{"compound": "orthorhombic CH₄N₂Se", "space_group": "Pmc2₁", "method": "r2SCAN+D3(BJ)-ATM+SOC", "calculated minimum direct band gap [eV]": 3.218}
{"compound": "tetragonal Pb₂CuInO₃S", "space_group": "P4/nmm", "method": "LDA+U", "calculated minimum direct band gap [eV]": 0.805}
{"compound": "triclinic CH₈N₄O₄S", "space_group": "P1̄", "system": "under an applied pressure of 0.5 GPa", "method": "DFT (LDA)", "calculated minimum direct band gap [eV]": 5.308}
{"compound": "monoclinic ordered Sc₂S₀.₅Se₀.₅Te₂", "space_group": "Cm", "method": "DFT (LDA)", "calculated minimum direct band gap [eV]": 0.531}